First-principles data

r2SCAN run on WC in P6̄m2, vacancy-mediated Sb diffusion, on the W sublattice, in a pair with one W vacancy finished: Bader charge on Sb at the saddle point = 1.44 e, local magnetic moment on Sb in the transition state = 0 μB, transition-state relaxation volume = 5.2 Å³, minimum Sb-C distance at the transition state = 2.26 Å, minimum Sb-W distance at the transition state = 2.83 Å
r2SCAN run on substitutional antimony on an tantalum site in a-Ta₅₀N₃₂O₁₈, averaged over the different sites (remark: a learned potential made the glass) finished: Bader charge of Sb = -0.11 e, Bader volume of Sb = 19.7 Å³, magnetic moment on Sb = 0 μB, shortest Sb–X distance (X = any atom) = 2.38 Å